Relaxed structures from a DFT study of Ru substituting for Si at the coincidence interface of tetragonal WSi2(110) with Ti-terminated TiN(111)

They can include metastable forms and reference structures, such as a clean host or a free molecule. Learned potentials proposed many of the starting structures, and made any amorphous part.

A periodic cell (N27RuSi47Ti36W24), relaxed in r2SCAN with the first 30 atoms held:
135
Lattice="9.0291 0 0 4.4596 7.8509 0 1.1133 0.648 23.2139" pbc="T T T"
N 1.393 0.815 18.825
N 4.409 0.815 18.827
N 7.416 0.819 18.832
N 2.883 3.438 18.827
N 5.902 3.44 18.822
N 8.902 3.415 18.766
N 4.371 6.05 18.832
N 7.362 6.061 18.766
N 10.405 6.061 18.758
Ti 8.887 5.177 19.726
Ti 10.403 2.574 19.937
Ti 7.372 7.781 19.937
Ti 4.415 2.574 20.029
Ti 7.415 2.587 19.98
Ti 5.908 5.177 19.98
Ti 11.872 5.18 19.973
Ti 10.364 7.771 19.973
Ti 13.375 7.789 20.056
Si 8.938 2.495 22.19
Si 11.162 3.832 22.215
Si 6.611 3.853 22.22
Si 6.58 6.546 22.19
Si 11.195 6.52 22.194
Si 8.841 7.819 22.215
W 6.651 1.257 22.339
W 4.374 5.169 22.339
W 8.888 5.178 22.281
W 2.152 1.257 22.361
Si 4.374 2.55 22.499
Si 13.404 7.806 22.52
Si 6.681 1.269 1.331
W 8.928 2.578 1.338
Si 6.672 3.887 1.293
Si 11.177 3.884 1.334
Si 4.4 5.188 1.331
Si 8.905 5.187 1.287
W 6.647 6.496 1.338
Si 8.894 7.806 1.334
Si 2.152 1.257 1.391
W 4.43 2.583 1.367
W 11.145 6.491 1.372
Si 13.427 7.819 1.397
W 1.057 0.619 3.625
W 5.571 0.619 3.617
Si 3.319 1.936 3.624
Si 7.825 1.939 3.61
Si 5.55 3.234 3.622
Si 10.053 3.234 3.606
W 3.286 4.544 3.617
W 7.8 4.544 3.606
Si 5.548 5.852 3.61
Si 10.047 5.851 3.621
Si 7.774 7.149 3.606
Si 12.284 7.154 3.619
Si 2.194 1.28 5.874
Si 6.695 1.277 5.886
W 4.445 2.59 5.886
W 8.955 2.588 5.88
Si 6.697 3.901 5.873
Si 11.216 3.896 5.894
Si 4.415 5.195 5.886
Si 8.921 5.196 5.87
W 6.67 6.513 5.88
W 11.179 6.51 5.872
Si 8.924 7.833 5.894
Si 13.439 7.825 5.88
W 1.09 0.638 8.101
W 7.807 4.547 8.145
Si 10.079 5.87 8.117
Si 12.304 7.164 8.116
W 5.606 0.63 8.157
Si 3.308 1.929 8.202
Si 7.842 1.943 8.171
Si 5.578 3.25 8.163
Si 10.103 3.235 8.171
W 3.314 4.568 8.157
Si 5.56 5.864 8.171
Si 7.8 7.191 8.171
Si 8.965 5.221 10.234
Si 13.492 7.856 10.199
W 4.459 2.598 10.35
W 8.988 2.582 10.384
W 6.681 6.544 10.384
W 11.174 6.507 10.363
Si 6.762 1.2 10.537
Si 6.747 3.931 10.506
Si 11.202 3.919 10.508
Si 4.38 5.292 10.537
Si 8.937 7.809 10.507
Ru 2.289 1.336 10.767
Ti 7.343 2.56 12.739
Ti 5.849 5.128 12.739
Ti 8.829 5.143 12.698
Ti 13.359 7.781 12.676
Ti 10.371 2.553 12.848
Ti 11.904 5.179 12.808
Ti 7.339 7.764 12.847
Ti 10.378 7.8 12.808
Ti 4.303 2.51 12.936
N 5.879 1.682 13.947
N 8.877 1.67 13.918
N 4.362 4.289 13.947
N 7.356 4.286 13.919
N 10.38 4.313 13.917
N 5.832 6.901 13.918
N 8.873 6.902 13.916
N 11.872 6.915 13.922
N 2.84 1.658 14.008
Ti 1.376 0.806 15.147
Ti 7.396 0.806 15.129
Ti 5.88 3.428 15.134
Ti 8.875 3.437 15.09
Ti 4.349 6.039 15.13
Ti 7.369 6.027 15.089
Ti 10.363 6.037 15.085
Ti 4.385 0.795 15.17
Ti 2.853 3.428 15.17
N 8.874 5.17 16.338
N 7.392 2.544 16.365
N 10.39 2.544 16.375
N 4.389 2.559 16.404
N 5.859 5.178 16.365
N 11.9 5.186 16.373
N 7.339 7.785 16.375
N 10.382 7.793 16.373
N 13.369 7.786 16.374
Ti 8.91 1.691 17.613
Ti 7.366 4.292 17.573
Ti 10.417 4.297 17.575
Ti 5.866 6.919 17.613
Ti 8.877 6.942 17.575
Ti 11.877 6.917 17.616
Ti 2.897 1.691 17.651
Ti 5.895 1.689 17.659
Ti 4.377 4.298 17.659

A periodic cell (N27RuSi47Ti36W24), relaxed in r2SCAN with the first 30 atoms held:
135
Lattice="9.0291 0 0 4.4596 7.8509 0 1.1133 0.648 23.2139" pbc="T T T"
N 1.393 0.815 18.825
N 4.409 0.815 18.827
N 7.416 0.819 18.832
N 2.883 3.438 18.827
N 5.902 3.44 18.822
N 8.902 3.415 18.766
N 4.371 6.05 18.832
N 7.362 6.061 18.766
N 10.405 6.061 18.758
Ti 8.887 5.177 19.726
Ti 10.403 2.574 19.937
Ti 7.372 7.781 19.937
Ti 4.415 2.574 20.029
Ti 7.415 2.587 19.98
Ti 5.908 5.177 19.98
Ti 11.872 5.18 19.973
Ti 10.364 7.771 19.973
Ti 13.375 7.789 20.056
Si 8.938 2.495 22.19
Si 11.162 3.832 22.215
Si 6.611 3.853 22.22
Si 6.58 6.546 22.19
Si 11.195 6.52 22.194
Si 8.841 7.819 22.215
W 6.651 1.257 22.339
W 4.374 5.169 22.339
W 8.888 5.178 22.281
W 2.152 1.257 22.361
Si 4.374 2.55 22.499
Si 13.404 7.806 22.52
Si 6.658 1.256 1.333
W 8.904 2.564 1.337
Si 6.65 3.874 1.291
Si 11.154 3.871 1.332
Si 4.377 5.175 1.333
Si 8.883 5.174 1.289
W 6.624 6.482 1.337
Si 8.871 7.793 1.332
Si 2.13 1.244 1.39
W 4.408 2.57 1.369
W 11.123 6.478 1.369
Si 13.405 7.806 1.398
W 1.012 0.593 3.624
W 5.526 0.592 3.616
Si 3.275 1.91 3.627
Si 7.781 1.913 3.608
Si 5.505 3.208 3.62
Si 10.009 3.208 3.607
W 3.241 4.518 3.616
W 7.755 4.518 3.606
Si 5.503 5.827 3.608
Si 10.003 5.826 3.615
Si 7.73 7.124 3.608
Si 12.241 7.128 3.622
Si 2.124 1.239 5.881
Si 6.629 1.243 5.892
W 4.374 2.549 5.885
W 8.891 2.547 5.878
Si 6.627 3.861 5.867
Si 11.149 3.861 5.887
Si 4.352 5.154 5.892
Si 8.86 5.16 5.871
W 6.603 6.478 5.878
W 11.122 6.477 5.871
Si 8.861 7.793 5.888
Si 13.379 7.79 5.879
W 1.012 0.592 8.143
W 7.731 4.503 8.098
Si 9.999 5.823 8.115
Si 12.222 7.116 8.111
W 5.505 0.575 8.156
Si 3.241 1.89 8.168
Si 7.742 1.907 8.173
Si 5.512 3.211 8.197
Si 10.005 3.197 8.169
W 3.216 4.507 8.155
Si 5.479 5.795 8.173
Si 7.719 7.125 8.169
Si 8.822 5.138 10.21
Si 13.338 7.767 10.212
W 4.372 2.548 10.356
W 8.863 2.567 10.383
W 6.607 6.444 10.383
W 11.109 6.469 10.361
Si 2.046 1.195 10.536
Si 6.684 1.193 10.539
Si 11.118 3.91 10.513
Si 4.336 5.227 10.539
Si 8.888 7.741 10.512
Ru 6.525 3.801 10.758
Ti 10.453 2.566 12.749
Ti 8.885 5.176 12.698
Ti 7.391 7.828 12.748
Ti 13.42 7.816 12.68
Ti 7.427 2.579 12.837
Ti 5.906 5.191 12.837
Ti 11.909 5.184 12.806
Ti 10.384 7.803 12.806
Ti 4.457 2.6 12.941
N 2.918 1.703 13.944
N 8.953 1.688 13.928
N 10.417 4.31 13.911
N 8.888 6.936 13.911
N 11.912 6.938 13.916
N 5.886 6.958 13.928
N 5.943 1.685 13.963
N 4.396 4.342 13.963
N 7.41 4.318 13.954
Ti 1.426 0.835 15.117
Ti 4.42 0.816 15.143
Ti 7.431 0.816 15.138
Ti 2.888 3.448 15.144
Ti 8.936 3.455 15.098
Ti 4.375 6.065 15.139
Ti 7.414 6.071 15.098
Ti 10.394 6.055 15.092
Ti 5.916 3.448 15.172
N 8.902 5.186 16.34
N 4.406 2.569 16.403
N 7.422 2.554 16.375
N 10.424 2.555 16.371
N 5.882 5.199 16.375
N 11.919 5.198 16.368
N 7.366 7.809 16.371
N 10.403 7.803 16.368
N 13.399 7.804 16.371
Ti 2.91 1.698 17.644
Ti 8.925 1.695 17.61
Ti 7.377 4.298 17.58
Ti 10.427 4.305 17.57
Ti 5.877 6.929 17.61
Ti 8.89 6.948 17.571
Ti 11.887 6.923 17.62
Ti 5.905 1.692 17.664
Ti 4.385 4.306 17.664

A periodic cell (N27RuSi47Ti36W24), relaxed in r2SCAN with the first 30 atoms held:
135
Lattice="9.0291 0 0 4.4596 7.8509 0 1.1133 0.648 23.2139" pbc="T T T"
N 1.393 0.815 18.825
N 4.409 0.815 18.827
N 7.416 0.819 18.832
N 2.883 3.438 18.827
N 5.902 3.44 18.822
N 8.902 3.415 18.766
N 4.371 6.05 18.832
N 7.362 6.061 18.766
N 10.405 6.061 18.758
Ti 8.887 5.177 19.726
Ti 10.403 2.574 19.937
Ti 7.372 7.781 19.937
Ti 4.415 2.574 20.029
Ti 7.415 2.587 19.98
Ti 5.908 5.177 19.98
Ti 11.872 5.18 19.973
Ti 10.364 7.771 19.973
Ti 13.375 7.789 20.056
Si 8.938 2.495 22.19
Si 11.162 3.832 22.215
Si 6.611 3.853 22.22
Si 6.58 6.546 22.19
Si 11.195 6.52 22.194
Si 8.841 7.819 22.215
W 6.651 1.257 22.339
W 4.374 5.169 22.339
W 8.888 5.178 22.281
W 2.152 1.257 22.361
Si 4.374 2.55 22.499
Si 13.404 7.806 22.52
Si 6.666 1.28 1.331
W 8.913 2.588 1.337
Si 6.656 3.898 1.293
Si 11.161 3.895 1.334
Si 4.384 5.199 1.333
Si 8.889 5.198 1.287
W 6.631 6.506 1.338
Si 8.878 7.816 1.335
Si 2.137 1.268 1.391
W 4.415 2.593 1.367
W 11.129 6.502 1.371
Si 13.411 7.831 1.397
W 1.027 0.64 3.625
W 5.539 0.639 3.615
Si 3.288 1.956 3.628
Si 7.795 1.96 3.609
Si 5.519 3.255 3.622
Si 10.023 3.256 3.607
W 3.254 4.565 3.614
W 7.769 4.564 3.606
Si 5.517 5.874 3.614
Si 10.015 5.872 3.619
Si 7.743 7.17 3.607
Si 12.254 7.175 3.621
Si 2.149 1.309 5.883
Si 6.65 1.311 5.889
W 4.395 2.624 5.88
W 8.912 2.62 5.875
Si 6.649 3.93 5.87
Si 11.17 3.928 5.891
Si 4.368 5.223 5.892
Si 8.875 5.229 5.875
W 6.624 6.544 5.882
W 11.14 6.54 5.866
Si 8.878 7.861 5.893
Si 13.399 7.859 5.878
W 1.03 0.685 8.127
W 5.544 0.673 8.107
W 7.755 4.578 8.132
Si 10.023 5.923 8.109
Si 12.246 7.203 8.104
Si 3.279 1.972 8.198
Si 7.775 1.978 8.165
Si 5.516 3.284 8.187
Si 10.033 3.286 8.171
W 3.247 4.606 8.165
Si 5.506 5.903 8.168
Si 7.766 7.232 8.208
Si 8.9 5.333 10.201
Si 13.355 7.876 10.204
W 8.905 2.625 10.384
W 4.386 2.707 10.38
W 6.631 6.557 10.385
W 11.126 6.558 10.354
Si 2.131 1.286 10.517
Si 6.644 1.266 10.536
Si 6.689 3.95 10.498
Si 11.127 3.985 10.504
Si 4.345 5.34 10.537
Ru 8.866 7.93 10.824
Ti 5.856 5.134 12.736
Ti 8.884 5.172 12.692
Ti 13.397 7.779 12.677
Ti 7.397 2.572 12.769
Ti 10.425 2.569 12.765
Ti 11.925 5.15 12.778
Ti 10.378 7.769 12.842
Ti 4.406 2.469 12.938
Ti 7.368 7.772 12.861
N 8.918 1.672 13.906
N 4.384 4.272 13.942
N 7.387 4.296 13.905
N 10.408 4.295 13.904
N 5.843 6.89 13.93
N 11.917 6.898 13.932
N 2.874 1.664 13.966
N 5.938 1.656 13.967
N 8.882 6.898 13.968
Ti 1.391 0.81 15.134
Ti 7.426 0.801 15.137
Ti 2.866 3.414 15.143
Ti 5.912 3.424 15.143
Ti 8.908 3.423 15.079
Ti 4.375 6.017 15.125
Ti 7.377 6.008 15.098
Ti 10.389 6.011 15.103
Ti 4.407 0.79 15.175
N 8.89 5.161 16.337
N 7.413 2.539 16.365
N 10.408 2.539 16.366
N 4.4 2.555 16.403
N 5.871 5.173 16.373
N 11.914 5.175 16.372
N 7.35 7.786 16.378
N 10.399 7.785 16.378
N 13.388 7.78 16.371
Ti 8.92 1.69 17.606
Ti 7.374 4.287 17.568
Ti 10.423 4.292 17.57
Ti 5.871 6.922 17.612
Ti 8.885 6.941 17.577
Ti 11.886 6.916 17.62
Ti 2.905 1.69 17.652
Ti 5.903 1.686 17.665
Ti 4.382 4.296 17.655

A periodic cell (N27RuSi47Ti36W24), relaxed in r2SCAN with the first 30 atoms held:
135
Lattice="9.0291 0 0 4.4596 7.8509 0 1.1133 0.648 23.2139" pbc="T T T"
N 1.393 0.815 18.825
N 4.409 0.815 18.827
N 7.416 0.819 18.832
N 2.883 3.438 18.827
N 5.902 3.44 18.822
N 8.902 3.415 18.766
N 4.371 6.05 18.832
N 7.362 6.061 18.766
N 10.405 6.061 18.758
Ti 8.887 5.177 19.726
Ti 10.403 2.574 19.937
Ti 7.372 7.781 19.937
Ti 4.415 2.574 20.029
Ti 7.415 2.587 19.98
Ti 5.908 5.177 19.98
Ti 11.872 5.18 19.973
Ti 10.364 7.771 19.973
Ti 13.375 7.789 20.056
Si 8.938 2.495 22.19
Si 11.162 3.832 22.215
Si 6.611 3.853 22.22
Si 6.58 6.546 22.19
Si 11.195 6.52 22.194
Si 8.841 7.819 22.215
W 6.651 1.257 22.339
W 4.374 5.169 22.339
W 8.888 5.178 22.281
W 2.152 1.257 22.361
Si 4.374 2.55 22.499
Si 13.404 7.806 22.52
Si 6.65 1.274 1.333
W 8.896 2.582 1.338
Si 6.64 3.892 1.292
Si 11.144 3.888 1.332
Si 4.368 5.192 1.334
Si 8.874 5.192 1.289
W 6.615 6.499 1.337
Si 8.862 7.81 1.333
Si 2.121 1.262 1.391
W 4.399 2.587 1.369
W 11.113 6.496 1.369
Si 13.395 7.825 1.398
W 0.996 0.628 3.624
W 5.509 0.627 3.615
Si 3.257 1.945 3.628
Si 7.764 1.948 3.61
Si 5.488 3.242 3.624
Si 9.991 3.242 3.611
W 3.223 4.553 3.614
W 7.737 4.552 3.607
Si 5.484 5.861 3.61
Si 9.985 5.86 3.617
Si 7.713 7.158 3.608
Si 12.224 7.163 3.621
Si 2.1 1.292 5.879
Si 6.606 1.293 5.892
W 4.347 2.606 5.882
W 8.865 2.6 5.882
Si 6.603 3.909 5.876
Si 11.126 3.912 5.894
Si 4.325 5.207 5.891
Si 8.829 5.207 5.871
W 6.576 6.526 5.876
W 11.094 6.521 5.865
Si 8.833 7.843 5.889
Si 13.351 7.843 5.883
W 0.983 0.645 8.133
W 5.472 0.64 8.106
W 7.69 4.571 8.128
Si 9.967 5.887 8.108
Si 12.178 7.188 8.104
Si 3.212 1.953 8.19
Si 7.699 1.951 8.209
Si 5.457 3.256 8.195
Si 9.969 3.256 8.17
W 3.185 4.583 8.165
Si 5.442 5.879 8.175
Si 7.694 7.196 8.164
Si 8.834 5.262 10.22
Si 13.224 7.895 10.187
W 8.842 2.621 10.389
W 4.264 2.659 10.375
W 6.591 6.522 10.385
W 11.066 6.538 10.355
Si 2.023 1.236 10.528
Si 6.587 3.893 10.504
Si 11.052 3.981 10.507
Si 4.298 5.313 10.526
Si 8.866 7.877 10.513
Ru 6.546 1.333 10.825
Ti 10.49 2.57 12.738
Ti 8.918 5.152 12.694
Ti 13.437 7.781 12.666
Ti 11.939 5.139 12.774
Ti 5.879 5.173 12.765
Ti 7.379 7.811 12.78
Ti 10.419 7.77 12.845
Ti 4.511 2.497 12.925
Ti 7.453 2.569 12.864
N 8.957 1.669 13.913
N 4.415 4.286 13.944
N 7.412 4.323 13.926
N 10.436 4.292 13.912
N 5.896 6.915 13.91
N 8.889 6.906 13.919
N 11.932 6.914 13.92
N 2.934 1.684 13.952
N 5.977 1.658 14.022
Ti 1.423 0.817 15.115
Ti 2.9 3.424 15.13
Ti 8.944 3.441 15.091
Ti 4.392 6.042 15.122
Ti 7.4 6.041 15.074
Ti 10.403 6.027 15.091
Ti 4.426 0.794 15.169
Ti 7.444 0.804 15.163
Ti 5.928 3.444 15.173
N 8.905 5.174 16.337
N 7.432 2.547 16.378
N 10.43 2.545 16.366
N 4.411 2.56 16.402
N 5.885 5.187 16.373
N 11.927 5.18 16.364
N 7.367 7.795 16.372
N 10.409 7.785 16.377
N 13.409 7.786 16.371
Ti 2.911 1.694 17.645
Ti 8.93 1.692 17.613
Ti 7.38 4.291 17.576
Ti 10.432 4.297 17.572
Ti 5.881 6.922 17.605
Ti 8.893 6.943 17.574
Ti 11.892 6.915 17.619
Ti 5.91 1.687 17.664
Ti 4.387 4.3 17.659

A periodic cell (N27RuSi47Ti36W24), relaxed in r2SCAN with the first 30 atoms held:
135
Lattice="9.0291 0 0 4.4596 7.8509 0 1.1133 0.648 23.2139" pbc="T T T"
N 1.393 0.815 18.825
N 4.409 0.815 18.827
N 7.416 0.819 18.832
N 2.883 3.438 18.827
N 5.902 3.44 18.822
N 8.902 3.415 18.766
N 4.371 6.05 18.832
N 7.362 6.061 18.766
N 10.405 6.061 18.758
Ti 8.887 5.177 19.726
Ti 10.403 2.574 19.937
Ti 7.372 7.781 19.937
Ti 4.415 2.574 20.029
Ti 7.415 2.587 19.98
Ti 5.908 5.177 19.98
Ti 11.872 5.18 19.973
Ti 10.364 7.771 19.973
Ti 13.375 7.789 20.056
Si 8.938 2.495 22.19
Si 11.162 3.832 22.215
Si 6.611 3.853 22.22
Si 6.58 6.546 22.19
Si 11.195 6.52 22.194
Si 8.841 7.819 22.215
W 6.651 1.257 22.339
W 4.374 5.169 22.339
W 8.888 5.178 22.281
W 2.152 1.257 22.361
Si 4.374 2.55 22.499
Si 13.404 7.806 22.52
Si 6.678 1.267 1.332
W 8.925 2.575 1.337
Si 6.669 3.885 1.294
Si 11.173 3.882 1.333
Si 4.397 5.186 1.332
Si 8.901 5.185 1.289
W 6.644 6.495 1.337
Si 8.891 7.803 1.333
Si 2.151 1.255 1.391
W 4.428 2.581 1.366
W 11.141 6.489 1.37
Si 13.424 7.817 1.396
W 1.053 0.616 3.624
W 5.566 0.613 3.613
Si 3.315 1.933 3.628
Si 7.82 1.936 3.607
Si 5.545 3.231 3.626
Si 10.048 3.231 3.606
W 3.279 4.541 3.613
W 7.793 4.539 3.608
Si 5.543 5.848 3.607
Si 10.038 5.846 3.618
Si 7.77 7.145 3.606
Si 12.278 7.149 3.619
Si 2.186 1.274 5.875
Si 6.685 1.274 5.874
W 4.432 2.582 5.881
W 8.944 2.584 5.874
Si 6.687 3.894 5.904
Si 11.202 3.894 5.897
Si 4.408 5.186 5.874
Si 8.913 5.189 5.877
W 6.663 6.503 5.874
W 11.17 6.504 5.87
Si 8.916 7.82 5.897
Si 13.437 7.823 5.871
W 1.077 0.628 8.108
Si 10.042 5.846 8.148
Si 12.293 7.156 8.069
W 5.577 0.641 8.15
Si 3.319 1.933 8.196
Si 7.827 1.936 8.158
Si 5.566 3.24 8.215
Si 10.069 3.245 8.168
W 3.311 4.534 8.15
W 7.808 4.545 8.152
Si 5.549 5.852 8.159
Si 7.794 7.154 8.168
Si 13.402 7.801 10.173
W 8.955 2.529 10.347
W 6.623 6.538 10.349
W 11.207 6.524 10.272
W 4.444 2.586 10.436
Si 11.188 3.88 10.395
Si 8.899 7.809 10.396
Si 2.128 1.24 10.524
Si 6.75 1.207 10.529
Si 6.773 3.944 10.47
Si 4.383 5.272 10.527
Ru 9.062 5.268 10.783
Ti 7.355 2.565 12.733
Ti 10.407 2.562 12.747
Ti 5.859 5.137 12.734
Ti 7.363 7.795 12.748
Ti 13.388 7.799 12.652
Ti 11.878 5.172 12.751
Ti 10.358 7.785 12.752
Ti 4.374 2.553 12.999
Ti 8.85 5.159 12.999
N 5.903 1.666 13.948
N 8.902 1.679 13.894
N 4.358 4.319 13.948
N 5.851 6.92 13.894
N 8.862 6.946 13.95
N 11.883 6.922 13.884
N 2.861 1.671 13.958
N 7.336 4.275 13.952
N 10.409 4.285 13.951
Ti 1.392 0.816 15.108
Ti 7.398 0.81 15.102
Ti 8.883 3.394 15.128
Ti 4.352 6.041 15.102
Ti 7.334 6.057 15.129
Ti 10.392 6.055 15.121
Ti 4.391 0.779 15.162
Ti 2.841 3.442 15.161
Ti 5.902 3.442 15.167
N 7.395 2.532 16.372
N 10.403 2.536 16.372
N 4.385 2.557 16.408
N 5.849 5.187 16.373
N 8.879 5.173 16.353
N 11.912 5.19 16.369
N 7.339 7.801 16.372
N 10.392 7.803 16.369
N 13.376 7.791 16.36
Ti 2.899 1.692 17.649
Ti 8.914 1.691 17.604
Ti 7.368 4.292 17.576
Ti 10.417 4.3 17.575
Ti 5.868 6.923 17.603
Ti 8.88 6.942 17.575
Ti 11.878 6.918 17.61
Ti 5.899 1.69 17.658
Ti 4.379 4.303 17.658

A periodic cell (N27RuSi47Ti36W24), relaxed in r2SCAN with the first 30 atoms held:
135
Lattice="9.0291 0 0 4.4596 7.8509 0 1.1133 0.648 23.2139" pbc="T T T"
N 1.393 0.815 18.825
N 4.409 0.815 18.827
N 7.416 0.819 18.832
N 2.883 3.438 18.827
N 5.902 3.44 18.822
N 8.902 3.415 18.766
N 4.371 6.05 18.832
N 7.362 6.061 18.766
N 10.405 6.061 18.758
Ti 8.887 5.177 19.726
Ti 10.403 2.574 19.937
Ti 7.372 7.781 19.937
Ti 4.415 2.574 20.029
Ti 7.415 2.587 19.98
Ti 5.908 5.177 19.98
Ti 11.872 5.18 19.973
Ti 10.364 7.771 19.973
Ti 13.375 7.789 20.056
Si 8.938 2.495 22.19
Si 11.162 3.832 22.215
Si 6.611 3.853 22.22
Si 6.58 6.546 22.19
Si 11.195 6.52 22.194
Si 8.841 7.819 22.215
W 6.651 1.257 22.339
W 4.374 5.169 22.339
W 8.888 5.178 22.281
W 2.152 1.257 22.361
Si 4.374 2.55 22.499
Si 13.404 7.806 22.52
Si 6.659 1.252 1.333
W 8.905 2.559 1.337
Si 6.649 3.869 1.291
Si 11.155 3.866 1.333
Si 4.378 5.17 1.333
Si 8.884 5.17 1.288
W 6.624 6.477 1.336
Si 8.872 7.788 1.333
Si 2.131 1.239 1.391
W 4.408 2.565 1.369
W 11.124 6.474 1.367
Si 13.406 7.802 1.4
W 1.015 0.584 3.628
W 5.529 0.582 3.614
Si 3.274 1.899 3.632
Si 7.783 1.902 3.609
Si 5.505 3.197 3.625
Si 10.011 3.198 3.606
W 3.241 4.51 3.614
W 7.755 4.508 3.606
Si 5.503 5.818 3.608
Si 10.006 5.818 3.617
Si 7.731 7.115 3.605
Si 12.245 7.12 3.622
Si 2.127 1.226 5.915
Si 6.637 1.224 5.897
W 4.379 2.538 5.882
W 8.896 2.532 5.875
Si 6.629 3.847 5.868
Si 11.153 3.845 5.875
Si 4.353 5.149 5.896
Si 8.857 5.144 5.864
W 6.606 6.467 5.874
W 11.124 6.463 5.872
Si 8.862 7.782 5.875
Si 13.38 7.777 5.889
W 3.236 4.474 8.149
W 7.734 4.484 8.107
Si 10.004 5.806 8.078
W 1.003 0.567 8.155
W 5.504 0.579 8.15
Si 3.243 1.871 8.218
Si 7.773 1.869 8.17
Si 5.494 3.18 8.19
Si 10.012 3.178 8.158
Si 5.477 5.811 8.165
Si 7.726 7.112 8.154
Si 12.254 7.117 8.162
Si 8.896 5.156 10.19
W 6.669 6.411 10.339
W 11.069 6.425 10.292
Si 6.693 1.199 10.405
W 4.372 2.522 10.424
W 8.883 2.6 10.35
Si 4.365 5.183 10.392
Si 2.008 1.155 10.492
Si 6.645 3.852 10.496
Si 11.123 3.883 10.505
Si 8.884 7.721 10.504
Ru 13.268 7.674 10.812
Ti 7.405 2.575 12.731
Ti 10.463 2.565 12.734
Ti 5.889 5.186 12.722
Ti 8.907 5.198 12.673
Ti 11.932 5.201 12.747
Ti 7.392 7.84 12.727
Ti 10.405 7.82 12.746
Ti 4.424 2.588 12.991
Ti 13.435 7.84 13.026
N 8.93 1.764 13.95
N 4.399 4.344 13.949
N 7.404 4.32 13.874
N 10.425 4.32 13.88
N 5.928 6.912 13.944
N 8.896 6.947 13.882
N 2.912 1.702 13.969
N 5.936 1.695 13.952
N 11.892 6.931 13.951
Ti 4.423 0.8 15.14
Ti 2.874 3.465 15.141
Ti 5.929 3.463 15.145
Ti 8.92 3.461 15.072
Ti 7.405 6.061 15.069
Ti 10.406 6.066 15.07
Ti 1.45 0.855 15.168
Ti 7.4 0.853 15.168
Ti 4.387 6.029 15.167
N 8.903 5.191 16.334
N 4.408 2.573 16.397
N 7.42 2.569 16.371
N 10.419 2.57 16.372
N 5.891 5.196 16.371
N 11.913 5.198 16.371
N 7.373 7.801 16.371
N 10.396 7.802 16.37
N 13.399 7.806 16.394
Ti 2.911 1.7 17.643
Ti 8.925 1.7 17.618
Ti 7.375 4.299 17.564
Ti 10.425 4.308 17.56
Ti 5.88 6.929 17.617
Ti 8.888 6.947 17.561
Ti 11.887 6.924 17.621
Ti 5.904 1.696 17.658
Ti 4.386 4.305 17.659

A slab (N27RuSi47Ti36W24, net moment 5.3 μB), relaxed in r2SCAN with the first 30 atoms held:
135
Lattice="9.0291 0 0 4.4596 7.8509 0 0 0 33.88" pbc="T T F"
N 1.391 0.818 12.52
N 4.408 0.818 12.522
N 7.414 0.821 12.527
N 2.881 3.44 12.522
N 5.901 3.442 12.517
N 8.901 3.417 12.461
N 4.369 6.053 12.527
N 7.361 6.063 12.461
N 10.404 6.063 12.454
Ti 8.886 5.18 13.422
Ti 10.402 2.576 13.632
Ti 7.371 7.783 13.632
Ti 4.413 2.576 13.725
Ti 7.414 2.59 13.675
Ti 5.907 5.179 13.675
Ti 11.871 5.183 13.668
Ti 10.363 7.774 13.668
Ti 13.374 7.792 13.751
Si 8.937 2.497 15.885
Si 11.16 3.834 15.91
Si 6.61 3.855 15.916
Si 6.579 6.549 15.885
Si 11.193 6.523 15.89
Si 8.839 7.822 15.91
W 6.65 1.259 16.034
W 4.373 5.172 16.034
W 8.887 5.18 15.976
W 2.151 1.26 16.056
Si 4.372 2.553 16.194
Si 13.402 7.808 16.215
Ti 4.402 2.57 6.504
Ti 7.403 2.568 6.503
Ti 10.422 2.564 6.504
Ti 5.883 5.18 6.503
Ti 8.898 5.186 6.504
Ti 11.906 5.184 6.503
Ti 7.371 7.807 6.504
Ti 10.382 7.803 6.503
Ti 13.393 7.803 6.501
N 2.9 1.696 7.611
N 5.909 1.694 7.612
N 8.917 1.693 7.608
N 4.385 4.313 7.612
N 7.394 4.311 7.606
N 10.406 4.31 7.605
N 5.869 6.929 7.608
N 8.881 6.931 7.605
N 11.895 6.931 7.609
Ti 1.398 0.821 8.82
Ti 4.408 0.823 8.82
Ti 7.418 0.823 8.826
Ti 2.886 3.438 8.82
Ti 5.894 3.438 8.82
Ti 8.904 3.436 8.802
Ti 4.372 6.055 8.826
Ti 7.379 6.057 8.802
Ti 10.393 6.057 8.802
N 8.891 5.183 10.043
N 4.398 2.567 10.084
N 7.403 2.555 10.064
N 10.416 2.555 10.064
N 5.871 5.187 10.064
N 11.913 5.187 10.065
N 7.36 7.807 10.064
N 10.388 7.808 10.065
N 13.386 7.799 10.071
Ti 2.906 1.699 11.334
Ti 5.899 1.695 11.348
Ti 8.918 1.697 11.312
Ti 4.381 4.303 11.348
Ti 7.372 4.299 11.268
Ti 10.421 4.304 11.269
Ti 5.874 6.928 11.312
Ti 8.883 6.947 11.27
Ti 11.88 6.923 11.316
Si 5.532 0.597 18.246
Si 7.78 1.913 18.245
W 10.026 3.22 18.249
Si 3.245 4.527 18.246
Si 7.77 4.53 18.206
Si 5.499 5.832 18.245
Si 10.004 5.83 18.204
W 7.745 7.139 18.249
Si 1.035 0.61 18.314
Si 3.252 1.9 18.304
W 5.529 3.226 18.28
W 12.243 7.134 18.283
W 2.142 1.254 20.543
W 6.656 1.253 20.53
Si 4.399 2.568 20.546
Si 8.909 2.573 20.525
Si 6.637 3.871 20.542
Si 11.142 3.87 20.523
W 4.37 5.179 20.53
W 8.886 5.18 20.527
Si 6.63 6.487 20.525
Si 11.133 6.487 20.542
Si 8.862 7.787 20.523
Si 13.371 7.79 20.544
Si 1.02 0.601 22.804
Si 5.535 0.605 22.803
Si 3.261 1.906 22.825
Si 7.774 1.909 22.806
W 5.514 3.217 22.794
W 10.029 3.211 22.791
Si 3.253 4.525 22.803
Si 7.767 4.529 22.805
Si 5.493 5.828 22.806
Si 10.004 5.83 22.803
W 7.739 7.146 22.791
W 12.255 7.141 22.799
W 6.664 1.253 25.035
W 4.375 5.187 25.035
W 8.88 5.176 25.049
W 2.152 1.26 25.075
Si 4.375 2.554 25.137
Si 8.899 2.569 25.082
Si 6.632 3.868 25.096
Si 11.16 3.877 25.082
Si 6.622 6.48 25.082
Si 11.139 6.491 25.093
Si 8.877 7.8 25.082
Si 13.386 7.799 25.103
W 5.468 3.19 27.244
W 10.087 3.197 27.198
W 12.268 7.148 27.224
W 7.755 7.203 27.198
Si 5.571 0.608 27.436
Si 7.756 1.902 27.37
Si 3.274 4.555 27.436
Si 7.824 4.561 27.425
Si 5.479 5.815 27.37
Si 9.986 5.82 27.357
Si 1.047 0.617 27.452
Ru 3.26 1.905 27.569
